1. NbWS2Se2 (Pm): MACE-MPA-0 (machine-learned potential) (remark: doubtful: it includes the strain energy of another functional's geometry) ΔHf -0.80 eV/atom
2. SnSi4C3Ge2 (I-4m2, no. 119): PET-OMat-S (machine-learned potential) ΔHf 0.38 eV/atom
3. W3Ge2Si4 (I4/mmm, no. 139): WC (remark: doubtful: it includes the strain energy of another functional's geometry) ΔHf -0.24 eV/atom
4. TaNbCo6 (P4/mmm, no. 123): DFT (LDA) (remark: doubtful: it includes the strain energy of another functional's geometry) ΔHf -0.27 eV/atom
5. CaGeSi (R3m, no. 160): DFT-r2SCAN ΔHf -0.48 eV/atom
6. ScInAl2N4 (P2/m, no. 10): SevenNet-0 (machine-learned potential) ΔHf -0.95 eV/atom
7. SnGeSTe (R3m, no. 160): PET-OMAD-S (machine-learned potential) ΔHf -0.26 eV/atom
8. BiSb3Se3Te3 (Cm): MACE-MPA-0+D3(BJ) (machine-learned potential) ΔHf -0.25 eV/atom